compound, system, method, remark, result
gas-phase reaction TaCl4(NHtBu) → TaCl4 + NHtBu, -, a collision-limit estimate on CCSD(T)//PBE0-D3(BJ), not checked against measurements, common logarithm of an upper bound on the high-pressure-limit rate constant in s⁻¹ at 200 °C -17.3; common logarithm of an upper bound on the high-pressure-limit rate constant in s⁻¹ at 300 °C -10.9; common logarithm of an upper bound on the high-pressure-limit rate constant in s⁻¹ at 400 °C -6.3
the gas-phase reaction Hf(SiMe3)(OMe)3 → Hf(OMe)3 + SiMe3, -, a collision-limit estimate on ωB97M(2)//PBE0-D3(BJ), not checked against measurements, common logarithm of an upper bound on the high-pressure-limit rate constant in s⁻¹ at 200 °C -9.0; common logarithm of an upper bound on the high-pressure-limit rate constant in s⁻¹ at 300 °C -3.8; common logarithm of an upper bound on the high-pressure-limit rate constant in s⁻¹ at 400 °C -0.1
gas-phase reaction Hf(CH2Ph)(NMe2)3 → Hf(NMe2)3 + CH2Ph, -, a collision-limit estimate on CCSD(T)//PBE0-D3(BJ), not checked against measurements, common logarithm of an upper bound on the high-pressure-limit rate constant in s⁻¹ at 200 °C -13.4; common logarithm of an upper bound on the high-pressure-limit rate constant in s⁻¹ at 300 °C -7.5; common logarithm of an upper bound on the high-pressure-limit rate constant in s⁻¹ at 400 °C -3.4
gas-phase reaction ScMe3 → ScMe2 + Me, -, a collision-limit estimate on ωB97M-V//PBE0-D3(BJ), not checked against measurements, common logarithm of an upper bound on the high-pressure-limit rate constant in s⁻¹ at 200 °C -14.9; common logarithm of an upper bound on the high-pressure-limit rate constant in s⁻¹ at 300 °C -9.4; common logarithm of an upper bound on the high-pressure-limit rate constant in s⁻¹ at 400 °C -5.5
gas-phase reaction GeF4(thf) → GeF4 + THF, thf: tetrahydrofuran, a collision-limit estimate on ωB97M-V//PBE0-D3(BJ), not checked against measurements, common logarithm of an upper bound on the high-pressure-limit rate constant in s⁻¹ at 200 °C 11.5; common logarithm of an upper bound on the high-pressure-limit rate constant in s⁻¹ at 300 °C 12.6
gas-phase reaction TaO(NMe2)3 → TaO(NMe2)2 + NMe2, -, a collision-limit estimate on ωB97M(2)//PBE0-D3(BJ), not checked against measurements, common logarithm of an upper bound on the high-pressure-limit rate constant in s⁻¹ at 200 °C -22.7; common logarithm of an upper bound on the high-pressure-limit rate constant in s⁻¹ at 300 °C -15.2; common logarithm of an upper bound on the high-pressure-limit rate constant in s⁻¹ at 400 °C -10.0
gas-phase reaction Zn(MeCp)2 → Zn(MeCp) + MeCp, -, a collision-limit estimate on CCSD(T)//PBE0-D3(BJ), not checked against measurements, common logarithm of an upper bound on the high-pressure-limit rate constant in s⁻¹ at 200 °C -8.8; common logarithm of an upper bound on the high-pressure-limit rate constant in s⁻¹ at 300 °C -3.7; common logarithm of an upper bound on the high-pressure-limit rate constant in s⁻¹ at 400 °C -0.2
gas-phase reaction TiCl4(py) → TiCl4 + pyridine, py: pyridine, a collision-limit estimate on r2SCAN-D4//PBE0-D3(BJ), not checked against measurements; at the collision or kT/h limit, common logarithm of an upper bound on the high-pressure-limit rate constant in s⁻¹ at 400 °C 13.1
gas-phase reaction Co(iPr-amd)2 → Co(iPr-amd) + iPr-amd, "iPr-amd: N,N'-diisopropylacetamidinato", a collision-limit estimate on ωB97M(2)//PBE0-D3(BJ), not checked against measurements, common logarithm of an upper bound on the high-pressure-limit rate constant in s⁻¹ at 200 °C -24.0; common logarithm of an upper bound on the high-pressure-limit rate constant in s⁻¹ at 300 °C -16.2; common logarithm of an upper bound on the high-pressure-limit rate constant in s⁻¹ at 400 °C -10.6
gas-phase reaction GaMe2I → GaMe2 + I, -, a collision-limit estimate on r2SCAN-D4//PBE0-D3(BJ), not checked against measurements, common logarithm of an upper bound on the high-pressure-limit rate constant in s⁻¹ at 200 °C -19.4; common logarithm of an upper bound on the high-pressure-limit rate constant in s⁻¹ at 300 °C -13.2; common logarithm of an upper bound on the high-pressure-limit rate constant in s⁻¹ at 400 °C -8.8
the gas-phase reaction Co(EtCp)2 → Co(EtCp) + EtCp, -, a collision-limit estimate on ωB97M(2)//PBE0-D3(BJ), not checked against measurements; far from the other functionals; a ground state's spin is unsure, common logarithm of an upper bound on the high-pressure-limit rate constant in s⁻¹ at 200 °C -30.2; common logarithm of an upper bound on the high-pressure-limit rate constant in s⁻¹ at 300 °C -21.2; common logarithm of an upper bound on the high-pressure-limit rate constant in s⁻¹ at 400 °C -14.9
the gas-phase reaction [La(nPr)3]2 → 2 La(nPr)3, -, a collision-limit estimate on ωB97M-V//PBE0-D3(BJ), not checked against measurements, common logarithm of an upper bound on the high-pressure-limit rate constant in s⁻¹ at 200 °C -1.4; common logarithm of an upper bound on the high-pressure-limit rate constant in s⁻¹ at 300 °C 2.2; common logarithm of an upper bound on the high-pressure-limit rate constant in s⁻¹ at 400 °C 4.7
gas-phase reaction MoCpEt(CO)3 → MoEt(CO)3 + Cp, -, a collision-limit estimate on r2SCAN-D4//PBE0-D3(BJ), not checked against measurements, common logarithm of an upper bound on the high-pressure-limit rate constant in s⁻¹ at 200 °C -17.3; common logarithm of an upper bound on the high-pressure-limit rate constant in s⁻¹ at 300 °C -10.6; common logarithm of an upper bound on the high-pressure-limit rate constant in s⁻¹ at 400 °C -5.9
gas-phase reaction SnCl2(AsH3) → SnCl2 + AsH3, -, a collision-limit estimate on ωB97M(2)//PBE0-D3(BJ), not checked against measurements, common logarithm of an upper bound on the high-pressure-limit rate constant in s⁻¹ at 200 °C 12.9
the gas-phase reaction BH3(NH3) → BH3 + NH3, -, a collision-limit estimate on r2SCAN-D4//PBE0-D3(BJ), not checked against measurements, common logarithm of an upper bound on the high-pressure-limit rate constant in s⁻¹ at 200 °C 3.5; common logarithm of an upper bound on the high-pressure-limit rate constant in s⁻¹ at 300 °C 6.0; common logarithm of an upper bound on the high-pressure-limit rate constant in s⁻¹ at 400 °C 7.7
gas-phase reaction Pd(dmp)2 → Pd(dmp) + dmp, dmp: 3-dimethylaminopropyl, a collision-limit estimate on PBE0-D3(BJ), not checked against measurements, common logarithm of an upper bound on the high-pressure-limit rate constant in s⁻¹ at 200 °C -13.0; common logarithm of an upper bound on the high-pressure-limit rate constant in s⁻¹ at 300 °C -6.7; common logarithm of an upper bound on the high-pressure-limit rate constant in s⁻¹ at 400 °C -2.3
gas-phase reaction Zr(tBu)(NMe2)3 → Zr(NMe2)3 + tBu, -, a collision-limit estimate on PBE0-D3(BJ), not checked against measurements, common logarithm of an upper bound on the high-pressure-limit rate constant in s⁻¹ at 200 °C -6.3; common logarithm of an upper bound on the high-pressure-limit rate constant in s⁻¹ at 300 °C -1.7; common logarithm of an upper bound on the high-pressure-limit rate constant in s⁻¹ at 400 °C 1.6
the gas-phase reaction Ga(acnac)3 → Ga(acnac)2 + acnac, acnac: 4-methylamino-3-penten-2-onato, a collision-limit estimate on PBE0-D3(BJ), not checked against measurements, common logarithm of an upper bound on the high-pressure-limit rate constant in s⁻¹ at 200 °C -15.0; common logarithm of an upper bound on the high-pressure-limit rate constant in s⁻¹ at 300 °C -8.5; common logarithm of an upper bound on the high-pressure-limit rate constant in s⁻¹ at 400 °C -4.0
gas-phase reaction HfCl2 → HfCl + Cl, -, a collision-limit estimate on ωB97M-V//PBE0-D3(BJ), not checked against measurements; spin-contaminated; spin-orbit coupling is treated only roughly, common logarithm of an upper bound on the high-pressure-limit rate constant in s⁻¹ at 200 °C -41.1; common logarithm of an upper bound on the high-pressure-limit rate constant in s⁻¹ at 300 °C -31.1; common logarithm of an upper bound on the high-pressure-limit rate constant in s⁻¹ at 400 °C -24.1
the gas-phase reaction Ti(NCO)(OMe)3 → Ti(OMe)3 + NCO, -, a collision-limit estimate on r2SCAN-D4//PBE0-D3(BJ), not checked against measurements, common logarithm of an upper bound on the high-pressure-limit rate constant in s⁻¹ at 200 °C -27.9; common logarithm of an upper bound on the high-pressure-limit rate constant in s⁻¹ at 300 °C -19.4; common logarithm of an upper bound on the high-pressure-limit rate constant in s⁻¹ at 400 °C -13.4
gas-phase reaction SbHCl2 → SbCl2 + H, -, a collision-limit estimate on CCSD(T)//PBE0-D3(BJ), not checked against measurements, common logarithm of an upper bound on the high-pressure-limit rate constant in s⁻¹ at 200 °C -12.1; common logarithm of an upper bound on the high-pressure-limit rate constant in s⁻¹ at 300 °C -7.2; common logarithm of an upper bound on the high-pressure-limit rate constant in s⁻¹ at 400 °C -3.7
the gas-phase reaction ZrF4(OH2) → ZrF4 + H2O, -, a collision-limit estimate on PBE0-D3(BJ), not checked against measurements, common logarithm of an upper bound on the high-pressure-limit rate constant in s⁻¹ at 200 °C 9.1; common logarithm of an upper bound on the high-pressure-limit rate constant in s⁻¹ at 300 °C 10.3; common logarithm of an upper bound on the high-pressure-limit rate constant in s⁻¹ at 400 °C 11.1
the gas-phase reaction Mn(thd)2 → Mn(thd) + thd, "thd: 2,2,6,6-tetramethyl-3,5-heptanedionato", a collision-limit estimate on PBE0-D3(BJ), not checked against measurements, common logarithm of an upper bound on the high-pressure-limit rate constant in s⁻¹ at 200 °C -27.1; common logarithm of an upper bound on the high-pressure-limit rate constant in s⁻¹ at 300 °C -18.6; common logarithm of an upper bound on the high-pressure-limit rate constant in s⁻¹ at 400 °C -12.6
the gas-phase reaction InCl2(OAc) → InCl2 + OAc, -, a collision-limit estimate on ωB97M-V//PBE0-D3(BJ), not checked against measurements, common logarithm of an upper bound on the high-pressure-limit rate constant in s⁻¹ at 200 °C -24.7; common logarithm of an upper bound on the high-pressure-limit rate constant in s⁻¹ at 300 °C -17.0; common logarithm of an upper bound on the high-pressure-limit rate constant in s⁻¹ at 400 °C -11.5